SiC (space group P63mc), interstitial F at the C core of the basal 90° Shockley partial, 4H polytype, Burgers vector 1/3⟨1-100⟩, line along ⟨11-20⟩, glide plane (0001), core structure: glide set, with the double-period reconstruction, one defect per 12.3 Å of line | HSE06 on r2SCAN geometries (remark: not checked against measurements) | lowest-formation-energy charge state in the dislocation core, EF at midgap 0.00 e | lowest-formation-energy charge state in the bulk crystal, EF at midgap -1 e | (+1/0) transition level above the bulk valence band maximum for the defect at the dislocation core 1.06 eV | (0/-1) transition level above the bulk valence band maximum for the defect at the dislocation core 1.92 eV | charge transition level ε(+1/-1) in the bulk, relative to the VBM 0.96 eV